Calculated properties

## amorphous In-Ga-Zn-O (In:Ga:Zn = 10:1:1), O atom (bonded to 4 In; 2.56 Å from the defect) at interstitial H (charge -1; as H on metal; nearest metals Ga at 1.6 Å, In at 2.9 Å, In at 3.1 Å, Zn at 3.2 Å and In at 3.3 Å)
HSE06 on r2SCAN geometries results
remark: such values missed their lab check; a learned potential made the glass; the structure isn't a minimum in HSE06; usually not the lowest form at this charge
nuclear quadrupole coupling constant C_Q of ¹⁷O: -3.01 MHz

## the aqueous cleavage of the Mo-O bond of MoO2(OH)-OMoO2OH (a cluster model of MoO3) by HF2⁻, 6 further explicit waters, etchant at 1 mol/L, an alternative to the lowest path found, a path on which the metal first binds the new group
LC-ωPBE-D3(BJ)/SMD//B3LYP-D4 results
remark: this method missed its lab check; the metal has fewer neighbors than in many solids, so may react far more easily than its film; the metal may hold too few waters; ωB97M-V's barriers on metals are below measured ones; forms with a further bridge, which can be much lower, were left out
effective activation Gibbs energy at 25 °C (maximum rise above the lowest preceding minimum, reactants included): 31.3 kJ mol⁻¹

## hexagonal lanthanum(III) oxide, Bi at the La position, spin-polarized, total moment 1 μB at charge state -1 and 0 μB at charge state -2
HSE06 results
remark: one charge is never the lowest (negative U); the same atoms are lower as another defect; the host also self-traps holes; such energies were too low in their lab check
vertical PL energy, valence band hole captured by the defect at q = -2: 2.56 eV
Franck-Condon photoionization energy for hole release from charge -1: 4.89 eV

## amorphous InGaZnO₄ quenched at 3 K/ps, Ga atom (neighbours O at 1.84, 1.87 and 1.89 Å; H at 1.52 Å; nearest metal Zn at 2.97 Å; 1.52 Å from the defect) at an O vacancy with one H 3.7 Å away (charge -1; as H on metal; the missing O was bonded to 1 In, 1 Ga and 2 Zn; the metals nearest to the vacant site are Ga at 1.2 Å, Ga at 1.7 Å, Ga at 2.8 Å, Zn at 3.0 Å and In at 3.3 Å)
LAK on r2SCAN geometries results
remark: such values missed their lab check; a learned potential made the glass; it may ionize in a larger cell; metals trap two of the electrons, and in HSE06 such forms are almost never as stable as charge +1
C_Q(⁷¹Ga): -28.2 MHz
asymmetry parameter of the nuclear quadrupole interaction: 0.85

## Si on N's site with added H near the interface of Si3N4 on the polar faces of GaN, 3.9 Å into the GaN from its (0001) gallium-face interface with Si₃N₄ (interface 1)
HSE06 results
remark: one site in one model; its depth differs with its charge; this method missed its lab check
one third of the trace of the 69Ga hyperfine tensor A, atom with the most spin, charge state +3: -321.1 MHz

## cubic boron nitride, Si–C complex (Si_B–C_B), charge 0, atom: C with 3 N at 1.49 to 1.53 Å and 1 Si at 1.87 Å, part of the defect
PBEsol ΔSCF on r2SCAN geometries results
remark: such values missed their lab check
C 1s core-level binding energy shift relative to substitutional C on the N site in charge state -1: 5.70 eV

## Ni(Me-amd)2 adsorbed on Al/Ni-terminated NiAl(110) precovered with 5.5 C2H5 per nm², 1.64 nm² cell, Me-amd: N,N'-dimethylacetamidinate
RPBE//rev-vdW-DF2 results
remark: a rough estimate, and no saddle
adlayer penetration energy, referenced to the gas-phase molecule: 4.43 eV

## pristine α-Al₂O₃(11̄02), C atom (bonded to 3 H and C) of intact adsorbed acetic acid, surface coverage 0.82 nm⁻²
HSE06 ΔSCF on r2SCAN+rVV10 geometries results
remark: not checked against measurements; at best metastable, as a reacted form is lower
BE(C 1s) − BE(C 1s, C bonded to 3 H and C in AcOH gas): -1.11 eV

## exchange reaction Hf(CH₃)₂I₂(g) + Al(CH₃)₃(g) → Hf(CH₃)₃I(g) + Al(CH₃)₂I(g)
ωB97M-V//ωB97X-D3(BJ) results
remark: not checked against measurements
298 K reaction enthalpy: 28.6 kJ mol⁻¹
Δ_rG(100 °C, 1 bar): 21.6 kJ mol⁻¹
Δ_rG(200 °C, 1 bar): 19.9 kJ mol⁻¹
Δ_rG(300 °C, 1 bar): 18.2 kJ mol⁻¹
Δ_rG(400 °C, 1 bar): 16.5 kJ mol⁻¹

## P21/c Hf₀.₅Zr₀.₅O₂ co-doped with 6.25% Sc on the cation sublattice and 3.12% H on the anion sublattice, fully relaxed, single Hf₁₅Zr₁₅Sc₂O₆₂H₂ SQS
r2SCAN+rVV10 results
remark: not checked against measurements
isotropic aggregate bulk modulus, (K_V + K_R)/2: 194 GPa
shear modulus G (VRH): 96 GPa

## Cl-Si(100) surface (2×1, 1 Cl on each dimer atom), etch step (*Si)SiCl3 + H2O(g) → *SiH + SiCl3(OH)(g) (H2O breaking the last Si-Si back bond; once the site has reacted with 2 Cl2), 1.18 nm² surface cell
HSE06-D3(BJ)//r2SCAN+rVV10 with a ωB97M-V cluster correction results
remark: not checked against measurements; includes the strain of a crowded layer; may include the relief of strain in an etched pit
E(separated products) − E(separated reactants): -3.06 eV
energy of reaction from infinitely separated reactants to surface-bound products prior to desorption: -3.51 eV
desorption energy of the gas-phase product: 0.45 eV

## reaction Mo(CH3NCH2)* → Mo* + CH3NCH2* on Mo/Si-terminated tetragonal MoSi2(110)
RPBE//rev-vdW-DF2 results
remark: this method puts whole depositions too far uphill
energy of reaction with all species adsorbed separately: 0.16 eV

## amorphous SiO2 with 4.1 OH per nm², band of the Si-O stretch of O bonded to C and Si (mixed with the symmetric Si-O stretch of O bonded to two Si; O-C stretch of CH3 bonded to O; 2 modes per cell) at the reacting site after the step O-H* + Si(nPr)(OMe)3 → O-Si(OMe)3* + C3H8, 1.5 nm² cell
PBEsol results
remark: not checked against measurements; one small patch, and a learned potential made the glass; the product may have lower forms; rough, from few k-points
I_IR per cell (in-plane, x + y): 420 km/mol

## rutile germanium oxide, Al–Al complex (Al_Ge–Al_Ge), charge -1, spin 1/2, about Cs symmetry, nucleus: Al with 6 O at 1.84 to 1.97 Å, part of the defect, 1.97 Å from the atom with the most spin
HSE06 results
remark: the isotropic part lacks core polarization
isotropic ²⁷Al HFCC: -15.0 MHz
²⁷Al dipolar hyperfine coupling b (A_∥ = a_iso + 2b): 0.95 MHz

## ZnO (wurtzite), Li content 16.7% and Ga content 16.7% of cation sites, fully relaxed, single Zn₃₂Li₈Ga₈O₄₈ SQS
HSE06 results
remark: not checked against measurements
a-axis lattice constant: 3.228 Å
cell length c: 5.156 Å

## O vacancy in the near-interface region of amorphous SiO₂ on a single MoS₂ layer, at a depth of 6.1 Å in amorphous SiO₂ from interface 1, 2-fold coordinated by Si
HSE06+D3(BJ) results
remark: one site in one model; shallow levels aren't counted
charge state of lowest formation energy for E_F at the MoS₂ monolayer VBM: 2 e
charge state with the lowest formation energy for E_F at the CBM of ML MoS₂: 0.00 e

## reaction TaH3Cp2* → TaH3(Cp)* + (Cp)* on N-terminated ε-TaN(10-11)
RPBE//rev-vdW-DF2 results
remark: an adsorbate's ring lies on the surface, and has nearly left its metal; it probably has a faster way to split
forward barrier E_a,fwd, referenced to the adsorbed reactant: 0.49 eV

## HF-induced Si–H bond breaking in the silicon model cluster Si(SiH₃)₃–H in water, 1 extra explicit H2O, 1 M etchant, direct path, no adduct
DLPNO-CCSD(T)/CBS//B3LYP-D4 plus ωB97M-V/SMD solvation results
remark: this method missed its lab check
free energy of the pre-reaction complex with respect to the isolated reactants at 25 °C: 24.9 kJ mol⁻¹
ΔG_TS relative to the free reactants at 25 °C (Si–F formed, Si–H broken, 2 H transferred): 168.6 kJ mol⁻¹
G(product complex) − G(separated reactants) at 25 °C: -21.6 kJ mol⁻¹

## Ti-doped antipolar orthorhombic Pbca Hf₀.₅Zr₀.₅O₂ with 12.5% of the cation sites occupied by Ti, epitaxially strained to the (001) plane of the polar phase at +2% biaxial strain, in its own lowest-energy orientation, single Hf₁₄Zr₁₄Ti₄O₆₄ SQS
LDA results
remark: not checked against measurements
shortest lattice parameter of the pseudocubic cell: 4.848 Å
intermediate pseudocubic lattice constant: 5.052 Å
largest pseudocubic lattice parameter: 5.275 Å

## the gas-phase dissociation SbMe2(NiPr2)⁻ → SbMe(NiPr2)⁻ + CH3
ωB97M-V//ωB97X-D3(BJ) results
remark: not checked against measurements; the ion is at best metastable
energy of dissociation at 0 K: 0.84 eV

## amorphous InZnO_x (In/Zn = 1/2), O atom (neighbours Zn at 1.92 Å (which has 4 O), Zn at 1.97 Å (4 O), Zn at 1.99 Å (4 O), In at 2.22 Å (6 O); 3.55 Å from the defect) at an O vacancy (charge 0; the missing O was bonded to 4 Zn; nearest metals Zn at 1.6 Å, Zn at 1.7 Å, Zn at 1.8 Å, Zn at 2.4 Å and Zn at 3.4 Å), broadened by 1 eV, energy scale aligned to the experimental peak of ZnO
r2SCAN with half a core hole results
remark: such values missed their lab check; a learned potential made the glass
O K-edge absorption threshold (taken at a cross-section of 0.25 Mb): 531.87 eV
O K-edge XAS centroid (528–548 eV): 538.76 eV
photon energy of the 1st of 3 absorption maxima at the oxygen K edge: 534.1 eV
energy of the 2nd of 3 peaks in the O K-edge XANES: 535.9 eV
O K-edge XAS peak energy E_peak (3rd of 3): 540.7 eV

## SiH4 adsorbed on Si-terminated IrSi(011) (axes b < a < c) precovered with 2.5 CH2CHCH2 per nm², surface cell area 1.57 nm²
optB88-vdW//rev-vdW-DF2 results
remark: the same calculation in rev-vdW-DF2 missed its lab check on clean surfaces; an adsorbed state may be short-lived
adsorption energy difference from the bare surface (positive if weaker): -0.04 eV

## glassy SnO₂, one He atom, most favorable site in one cell, center to nearest glass atom 1.52 Å before insertion, shortest contact after insertion 2.33 Å for He–O
rev-vdW-DF2 on r2SCAN+rVV10 geometries results
remark: not checked against measurements; a learned potential made the glass; bonds of the glass change
insertion energy (from the gas phase, negative when bound): 0.58 eV

## amorphous GaZnO_x (Ga/Zn = 2/1), O atom (bonded to 2 Ga and 2 Zn at 1.87 to 2.23 Å), melt-quench model no. 7, without defects
HSE06 on r2SCAN geometries results
remark: such values missed their lab check; a learned potential made the glass
nuclear quadrupole coupling constant C_Q of ¹⁷O: -3.90 MHz

## H interstitial near the amorphous La₂O₃/amorphous SiO₂ interface, site in a-SiO₂ at 3.5 Å from interface no. 2, bound to 1 O in the +1 state and to 1 Si in the -1 state
r2SCAN results
remark: one site in one model; not converged with the cell's size; its depth differs with its charge; the same calculation in HSE06 missed its lab check
Fermi level above the amorphous La₂O₃ VBM at which charge states +1 and -1 have equal formation energy: 2.40 eV

## freestanding Hf₀.₅Zr₀.₅O₂ membrane with (100) faces and 6 cation layers, derived from the polar oIII polymorph (Pca2_1), polar axis c, Hf and Zr in alternate planes, 1×2 cell, bare, doped with 1 Y for Hf and 1 interstitial H per 51 Å² cell, dopants in the second cation layer at the face with the lower vacuum level before doping
r2SCAN+rVV10 results
remark: not checked against measurements; includes a move of the H to the surface; the k-mesh can miss a band edge
IE on the side of the slab with the higher vacuum level before doping: 7.59 eV
E_vac − E_VBM at the face with the lower vacuum level before doping: 5.90 eV
EA of the face with the higher vacuum level before doping: 4.25 eV
χ, face with the lower vacuum level pre-doping: 2.56 eV
calculated band-gap energy (counting any surface states): 3.34 eV

## fluorinated β-Ga₂O₃(010) after reconstruction, featuring terminal and bridging F, where each of 0.7 O per nm² is replaced by 2 F, reaction O(surface) + F2(g) → 2 F(surface) + 1/2 O2(g), 1.37 nm² surface cell
RPBE//r2SCAN+rVV10 results
remark: not checked against measurements; a rebuilt layer, which a real surface needn't reach
average ΔE of reaction over the coverage range from zero to the present coverage: -4.06 eV

## MoF₄* → MoF₃* + F* on Si-terminated Mo₃Si(110) with 17.7 Si/nm² preadsorbed, surface cell area 1.35 nm²
rev-vdW-DF2 results
remark: this method missed its lab check on clean surfaces' barriers; an adsorbed state may be short-lived; the surface itself rearranges; the search may have missed a lower arrangement of the layer; no saddle, as the path falls straight to the products; the top lies below the separated reactants or products
energy of the highest point on the proposed reaction path with respect to the isolated adsorbed products: 1.37 eV

## Ta at the coincidence interface of Rh(111) with N-terminated TiN(111), one solute atom per 1.00 nm², matched at 16:13 surface cells, rotated by 13.9°, TiN strained by -0.4% and -0.4%
r2SCAN results
remark: not checked against measurements; an idealized interface, with no sites tried inside the TiN
impurity segregation energy from substitutional solution in bulk rhodium, energetically most favourable site (negative if bound): -0.96 eV

## freestanding ZrO₂ membrane with (001) faces and 6 cation layers, derived from the polar oIII polymorph (Pca2_1), polar axis along c, 1×2 supercell (53 Å²) with 2 OH⁻ adsorbed on the positive surface and 2 H⁺ on the negative, 1 Ce substituting for Zr in the negative surface's outermost cation layer
r2SCAN+rVV10 results
remark: not checked against measurements
mean effective co-ordination number of cerium: 5.6
mean distance from Ce to its bonded neighbours: 2.269 Å
mean QTAIM charge of Ce: 2.37 e
average bond vector change in regions remote from the dopants: 0.01 Å

## amorphous Ta₂O₅ surface with OH at an areal density of 4.7 nm⁻², C atom (in C3H7AlO; bonded to H, O and 2 C) of the adsorbed product of the step O-H* + O-AlMe(OiPr)* → (O)2Al(OiPr)* + CH4 (earlier: AlMe2(OiPr) monomer binds at O-H and loses Me as CH4), surface coverage 0.79 nm⁻²
r2SCAN ΔSCF on r2SCAN+rVV10 geometries results
remark: its lab check passed, but had no case like this; one small patch, and a learned potential made the glass; the surface is metastable, as it has a lower form; the product may have lower forms
C 1s BE (vs. E_vac of the adsorbate-free surface, one-point calibration to experiment): 291.15 eV

## β-Si3N4(0001) with 6.0 OH and 6.0 NH per nm², band of the N-H stretch of hydrogen-bonded NH bonded to two Si (2 modes per cell) at the reacting site before the step O-H* + HfCl4 → O-HfCl3* + HCl, 1.5 nm² cell
rev-vdW-DF2 results
average length of the stretching bonds: 1.032 Å